DFT results

Ga2TeSeS (Cc, monoclinic) by r2SCAN+rVV10 → band centre from the valence band top (filled shells, Te 5p) -2.37 eV, electrons per atom (filled shells, Se 4p) 4.4, band centre from the valence band top (filled shells, Se 4p) -2.79 eV, electrons per atom (filled shells, S 3p) 4.6, band centre from the valence band top (filled shells, S 3p) -2.22 eV